DFT results

r²SCAN run on MoV5 (P-3m1), vanadium-site W (W_{V}) (site 1 of 3), 1 in 30 finished: a = 4.255 Å, length of lattice vector c = 5.242 Å, ⟨d⟩ from the doped site to its 8 NNs = 2.619 Å, volume change per atom = 0.571 %